Y4Rh2Au, (10-11) film, about 12 Å thick (on the ordered crystal's own axes)
functional: r2SCAN meta-GGA
density of states within about 0.2 eV of the Fermi energy: 0.743 states/eV per atom

RhAl3 (space group P63/mmc), (11-20) surface, 4.3 Å film
functional: DFT (PBEsol)
remark: doubtful
density of states within about 0.2 eV of the Fermi energy: 0.370 states/eV per atom